Simulation summary

NaIn2GaCl4 (P2/m) by MACE-MPA-0 (machine-learned potential) => frequency of the lowest Γ-point optical mode (negative values denote imaginary frequencies) -30.51 cm⁻¹
TlSe-type InGaTe₂, +1% biaxial strain in the (110) plane by GGA-PBEsol (remark: doubtful) => frequency of the lowest Γ-point optical mode (negative values denote imaginary frequencies) -40.26 cm⁻¹